Computed values

Fe$_{4}$CoPd (Pm); DFT (LDA); density of states N(E) averaged over approximately E$_{F}$ ± 0.2 eV: 0.919 states/eV per atom; spin polarization around the Fermi energy: -32.13 %; maximum local spin moment: 2.698 μB
NaCl-type LaS; PBE+D3(BJ); density of states N(E) averaged over approximately E$_{F}$ ± 0.2 eV: 0.548 states/eV per atom; mean carrier speed at the Fermi energy: 7.218 10⁵ m/s
ZrZn (Pm-3m); DFT-PBEsol; density of states N(E) averaged over approximately E$_{F}$ ± 0.2 eV: 0.280 states/eV per atom; mean carrier speed at the Fermi energy: 3.325 10⁵ m/s; G$_{H}$: 49.72 GPa; VRH Young's modulus: 130.8 GPa; c$_{11}$: 152.9 GPa; c$_{12}$: 100.8 GPa
In$_{3}$AlSb$_{3}$As (Pmmm), +1.6% [100] uniaxial strain; DFT-PBE; density of states N(E) averaged over approximately E$_{F}$ ± 0.2 eV: 0.559 states/eV per atom; total energy per atom referenced to zero strain: 0.907 meV per atom; stress along the uniaxial loading direction (positive for tension): 0.513 GPa
AgAu$_{2}$Bi (F$\bar{4}$3m); WC; density of states N(E) averaged over approximately E$_{F}$ ± 0.2 eV: 0.397 states/eV per atom; mean carrier speed at the Fermi energy: 10.06 10⁵ m/s
Ni$_{3}$Cu$_{3}$Sn$_{2}$ (R3m), at a pressure of 6 GPa; DFT-PBEsol; density of states N(E) averaged over approximately E$_{F}$ ± 0.2 eV: 0.433 states/eV per atom
Ti$_{2}$BiAlO$_{6}$ (P4/mmm); DFT-r2SCAN (remark: doubtful); density of states N(E) averaged over approximately E$_{F}$ ± 0.2 eV: 0.056 states/eV per atom
MnMoS3 (P21/m); DFT-PBEsol (remark: not the ground state); density of states N(E) averaged over approximately E$_{F}$ ± 0.2 eV: 0.393 states/eV per atom; spin polarization around the Fermi energy: 21.63 %; maximum local spin moment: 1.786 μB
Hf$_{3}$Nb (Pmm2); DFT-r2SCAN; density of states N(E) averaged over approximately E$_{F}$ ± 0.2 eV: 0.868 states/eV per atom; mean carrier speed at the Fermi energy: 3.571 10⁵ m/s
Mo$_{2}$S$_{3}$ (P2$_{1}$/m), biaxially strained by +2.4% in the (100) plane; DFT-PBE; density of states N(E) averaged over approximately E$_{F}$ ± 0.2 eV: 0.481 states/eV per atom; total energy per atom referenced to zero strain: 10.57 meV per atom; average of the two in-plane principal stresses (tension taken as positive): 4.224 GPa
TiWO$_{5}$ (Amm2); DFT-r2SCAN; density of states N(E) averaged over approximately E$_{F}$ ± 0.2 eV: 0.052 states/eV per atom
GeSi$_{4}$C$_{4}$Sn (Imm2), biaxially strained by -1% in the (001) plane; DFT-r2SCAN; density of states N(E) averaged over approximately E$_{F}$ ± 0.2 eV: 0.091 states/eV per atom
CoNiGeSi (Pmn21), -3.6% biaxial strain in the (001) plane; DFT-PBE; density of states N(E) averaged over approximately E$_{F}$ ± 0.2 eV: 0.408 states/eV per atom; total energy per atom referenced to zero strain: 30.05 meV per atom; average of the two in-plane principal stresses (tension taken as positive): -10.73 GPa
Ba$_{2}$MnNiO$_{6}$ (P4/mmm); DFT-PBEsol; density of states N(E) averaged over approximately E$_{F}$ ± 0.2 eV: 0.943 states/eV per atom; spin polarization around the Fermi energy: 2.22 %; maximum local spin moment: 2.287 μB
CrFeGe (P$\bar{6}$2m); PBE+rVV10L; density of states N(E) averaged over approximately E$_{F}$ ± 0.2 eV: 0.819 states/eV per atom; spin polarization around the Fermi energy: 65.64 %; maximum local spin moment: 1.915 μB
Heusler LiPd2Ge (Fm-3m); DFT-PBE; density of states N(E) averaged over approximately E$_{F}$ ± 0.2 eV: 0.463 states/eV per atom; mean carrier speed at the Fermi energy: 6.945 10⁵ m/s
MoP (P$\bar{6}$m2), [1$\bar{1}$00]–[11$\bar{2}$0] shear strain: +1.12%; DFT-PBE; density of states N(E) averaged over approximately E$_{F}$ ± 0.2 eV: 0.413 states/eV per atom; mean carrier speed at the Fermi energy: 5.939 10⁵ m/s; total energy per atom referenced to zero strain: 0.619 meV per atom; σ$_{shear}$: 1.209 GPa
Zr$_{2}$Nb$_{3}$N$_{5}$ (R$\bar{3}$m); DFT (LDA); density of states N(E) averaged over approximately E$_{F}$ ± 0.2 eV: 0.425 states/eV per atom
PdCuSn$_{8}$ (C222), under uniaxial strain of +2.4% in the [100] direction, other dimensions fixed; PBE+SOC; density of states N(E) averaged over approximately E$_{F}$ ± 0.2 eV: 0.414 states/eV per atom
WMoIrPt (Pmm2), -1% [001] uniaxial strain; revPBE; density of states N(E) averaged over approximately E$_{F}$ ± 0.2 eV: 0.510 states/eV per atom; mean carrier speed at the Fermi energy: 5.272 10⁵ m/s
BiCu (P6$_{3}$/mmc); DFT-r2SCAN; density of states N(E) averaged over approximately E$_{F}$ ± 0.2 eV: 0.404 states/eV per atom; mean carrier speed at the Fermi energy: 8.866 10⁵ m/s
SnPtS$_{2}$Se$_{2}$ (C2/m); r²SCAN+rVV10; density of states N(E) averaged over approximately E$_{F}$ ± 0.2 eV: 0.039 states/eV per atom
Sc$_{3}$BPb (Pm$\bar{3}$m), [110]–[001] shear strain: +3%; PW91; density of states N(E) averaged over approximately E$_{F}$ ± 0.2 eV: 0.274 states/eV per atom
Ti$_{3}$Ta$_{2}$Cu$_{5}$ (P3m1); DFT-r2SCAN; density of states N(E) averaged over approximately E$_{F}$ ± 0.2 eV: 0.931 states/eV per atom